Pb3ZnSnTe5 (R3m) by PET-OMAD-S (machine-learned potential) → polycrystalline shear modulus in the Voigt-Reuss-Hill approximation 9.29 GPa, Hill Young's modulus EH 26.00 GPa, stiffness matrix element C11 47.91 GPa, stiffness matrix element C12 41.40 GPa, stiffness matrix element C13 35.95 GPa, stiffness matrix element C33 64.22 GPa
VHf₂NbC₄ (Pmmm) by MACE-MPA-0 (machine-learned potential) → polycrystalline shear modulus in the Voigt-Reuss-Hill approximation 182.2 GPa, Hill Young's modulus EH 446.9 GPa, ν (Hill average) 0.226, speed of sound (longitudinal, polycrystalline) 7.195 km s⁻¹, polycrystalline transverse sound velocity 4.281 km s⁻¹, ΘD (elastic) 625.9 K
Ga₃Sb₃Te₄Se₂ (P1̄) by r2SCAN → polycrystalline shear modulus in the Voigt-Reuss-Hill approximation 28.25 GPa, Hill Young's modulus EH 67.74 GPa, ν (Hill average) 0.199, speed of sound (longitudinal, polycrystalline) 3.497 km s⁻¹, polycrystalline transverse sound velocity 2.144 km s⁻¹, ΘD (elastic) 232.1 K
CuAlBr₄ (copper(I) tetrabromoaluminate) (I4̄) by PET-OMAD-S+D3(BJ) (machine-learned potential) → polycrystalline shear modulus in the Voigt-Reuss-Hill approximation 10.57 GPa, Hill Young's modulus EH 26.63 GPa, stiffness matrix element C11 25.67 GPa, stiffness matrix element C12 10.90 GPa, stiffness matrix element C13 16.46 GPa, stiffness matrix element C33 31.27 GPa
Rb2Li2SnO4 (C2/m) by MACE-MPA-0 (machine-learned potential) → polycrystalline shear modulus in the Voigt-Reuss-Hill approximation 34.44 GPa, Hill Young's modulus EH 87.83 GPa, ν (Hill average) 0.275, speed of sound (longitudinal, polycrystalline) 4.850 km s⁻¹, polycrystalline transverse sound velocity 2.701 km s⁻¹, ΘD (elastic) 368.4 K
MoPt₃ (P4/mmm) by PET-OMAD-S (machine-learned potential) → polycrystalline shear modulus in the Voigt-Reuss-Hill approximation 102.9 GPa, Hill Young's modulus EH 274.0 GPa, stiffness matrix element C11 456.9 GPa, stiffness matrix element C12 147.8 GPa, stiffness matrix element C13 205.5 GPa, stiffness matrix element C33 400.7 GPa
Rb₄HClBr₂ (P2/m) by SevenNet-0 (machine-learned potential) → polycrystalline shear modulus in the Voigt-Reuss-Hill approximation 6.25 GPa, Hill Young's modulus EH 16.02 GPa, ν (Hill average) 0.281, speed of sound (longitudinal, polycrystalline) 2.687 km s⁻¹, polycrystalline transverse sound velocity 1.482 km s⁻¹, ΘD (elastic) 144.7 K
La₆AsP₂Sb₃ (C2/m) by PET-MAD-S 1.6 (machine-learned potential) → polycrystalline shear modulus in the Voigt-Reuss-Hill approximation 37.33 GPa, Hill Young's modulus EH 91.11 GPa, Γ-point frequency of the computational cell's topmost phonon branch 206.6 cm-1, mixing energy relative to La₂AsSb and La₂PSb in the R3̄m structure 0.423 meV atom⁻¹, ν (Hill average) 0.220, speed of sound (longitudinal, polycrystalline) 4.203 km s⁻¹
Ba₄SiGe₃O₁₂ (P1) by MACE-MPA-0 (machine-learned potential) → polycrystalline shear modulus in the Voigt-Reuss-Hill approximation 24.89 GPa, Hill Young's modulus EH 63.77 GPa, Γ-point frequency of the computational cell's topmost phonon branch 950.5 cm-1, mixing energy relative to BaSiO₃ and BaGeO₃ in the P212121 structure 1.943 meV atom⁻¹, ν (Hill average) 0.281, speed of sound (longitudinal, polycrystalline) 4.184 km s⁻¹
Cd₃HgSSe₃ (Amm2) by PBEsol → polycrystalline shear modulus in the Voigt-Reuss-Hill approximation 15.26 GPa, Hill Young's modulus EH 41.83 GPa, ν (Hill average) 0.370, speed of sound (longitudinal, polycrystalline) 3.482 km s⁻¹, polycrystalline transverse sound velocity 1.580 km s⁻¹, ΘD (elastic) 175.9 K
TiNi₆P₄ (P6̄m2) by SevenNet-l3i5 (machine-learned potential) → polycrystalline shear modulus in the Voigt-Reuss-Hill approximation 47.72 GPa, Hill Young's modulus EH 132.8 GPa, stiffness matrix element C11 278.6 GPa, stiffness matrix element C12 176.1 GPa, stiffness matrix element C13 172.6 GPa, stiffness matrix element C33 248.7 GPa
Mg4BiSbN6 (Cm) by PBEsol → polycrystalline shear modulus in the Voigt-Reuss-Hill approximation 53.90 GPa, Hill Young's modulus EH 139.5 GPa, Γ-point frequency of the computational cell's topmost phonon branch 700.5 cm-1, mixing energy relative to Mg₂SbN₃ and Mg₂BiN₃ in the Cmc21 structure 2.066 meV atom⁻¹, ν (Hill average) 0.294, speed of sound (longitudinal, polycrystalline) 6.040 km s⁻¹
GaAl₂B₂As₅ (R3m) by PBEsol → polycrystalline shear modulus in the Voigt-Reuss-Hill approximation 52.07 GPa, Hill Young's modulus EH 130.0 GPa, stiffness matrix element C11 155.2 GPa, stiffness matrix element C12 45.64 GPa, stiffness matrix element C13 43.64 GPa
Ba4BiTe2Br (I4/mmm) by PET-OMat-S (machine-learned potential) → polycrystalline shear modulus in the Voigt-Reuss-Hill approximation 14.22 GPa, Hill Young's modulus EH 35.80 GPa, stiffness matrix element C11 62.13 GPa, stiffness matrix element C12 8.68 GPa, stiffness matrix element C13 8.29 GPa, stiffness matrix element C33 48.92 GPa
IrNiCuAl₃ (P4mm) by MACE-MPA-0 (machine-learned potential) → polycrystalline shear modulus in the Voigt-Reuss-Hill approximation 72.03 GPa, Hill Young's modulus EH 190.6 GPa, stiffness matrix element C11 237.6 GPa, stiffness matrix element C12 149.2 GPa, stiffness matrix element C13 152.1 GPa, stiffness matrix element C33 231.5 GPa
Fr₂K₄I₄BrCl (Cm) by PET-MAD-S 1.6 (machine-learned potential) → polycrystalline shear modulus in the Voigt-Reuss-Hill approximation 5.66 GPa, Hill Young's modulus EH 14.43 GPa, Γ-point frequency of the computational cell's topmost phonon branch 133.0 cm-1, ν (Hill average) 0.275, speed of sound (longitudinal, polycrystalline) 2.222 km s⁻¹, polycrystalline transverse sound velocity 1.238 km s⁻¹
MoAl₅ (P6₃22) by PET-OMAD-S (machine-learned potential) → polycrystalline shear modulus in the Voigt-Reuss-Hill approximation 93.33 GPa, Hill Young's modulus EH 224.9 GPa, stiffness matrix element C11 235.6 GPa, stiffness matrix element C12 62.36 GPa, stiffness matrix element C13 68.67 GPa, stiffness matrix element C33 275.5 GPa
SnGeSiO₆ (P312) by SevenNet-l3i5 (machine-learned potential) → polycrystalline shear modulus in the Voigt-Reuss-Hill approximation 120.9 GPa, Hill Young's modulus EH 299.3 GPa, stiffness matrix element C11 373.8 GPa, stiffness matrix element C12 121.1 GPa, stiffness matrix element C13 105.0 GPa, stiffness matrix element C33 308.2 GPa
Al₇AsSb₆ (R3m) by PET-MAD-S 1.6 (machine-learned potential) → polycrystalline shear modulus in the Voigt-Reuss-Hill approximation 28.08 GPa, Hill Young's modulus EH 71.57 GPa, stiffness matrix element C11 94.94 GPa, stiffness matrix element C12 34.21 GPa, stiffness matrix element C13 28.16 GPa, stiffness matrix element C33 104.7 GPa
CdInGaSnAs₄ (I4̄) by PET-MAD-S 1.6 (machine-learned potential) → polycrystalline shear modulus in the Voigt-Reuss-Hill approximation 26.58 GPa, Hill Young's modulus EH 68.80 GPa, Γ-point frequency of the computational cell's topmost phonon branch 234.5 cm-1, mixing energy relative to CdIn₂SnAs₄ and CdGa₂SnAs₄ in the I4̄2m structure -2.677 meV atom⁻¹, ν (Hill average) 0.294, speed of sound (longitudinal, polycrystalline) 4.064 km s⁻¹
YZrIr₂Al (I4̄m2) by MACE-MPA-0 (machine-learned potential) → polycrystalline shear modulus in the Voigt-Reuss-Hill approximation 25.19 GPa, Hill Young's modulus EH 71.01 GPa, stiffness matrix element C11 141.0 GPa, stiffness matrix element C12 118.0 GPa, stiffness matrix element C13 116.6 GPa, stiffness matrix element C33 217.8 GPa
TaNbCSn (P3̄m1) by PET-MAD-S 1.6 (machine-learned potential) → polycrystalline shear modulus in the Voigt-Reuss-Hill approximation 60.08 GPa, Hill Young's modulus EH 156.7 GPa, stiffness matrix element C11 190.7 GPa, stiffness matrix element C12 72.74 GPa, stiffness matrix element C13 119.1 GPa, stiffness matrix element C33 220.3 GPa
Al₃PAs₂ (Imm2) by PET-MAD-S 1.6 (machine-learned potential) → polycrystalline shear modulus in the Voigt-Reuss-Hill approximation 42.32 GPa, Hill Young's modulus EH 106.0 GPa, ν (Hill average) 0.252, HV (empirical estimate) 6.390 GPa, speed of sound (longitudinal, polycrystalline) 6.239 km s⁻¹, polycrystalline transverse sound velocity 3.593 km s⁻¹
Ba₂IrNiO₆ (Fm3̄m) by SevenNet-0 (machine-learned potential) → polycrystalline shear modulus in the Voigt-Reuss-Hill approximation 44.12 GPa, Hill Young's modulus EH 117.1 GPa, ν (Hill average) 0.327, speed of sound (longitudinal, polycrystalline) 4.766 km s⁻¹, polycrystalline transverse sound velocity 2.418 km s⁻¹, ΘD (elastic) 337.4 K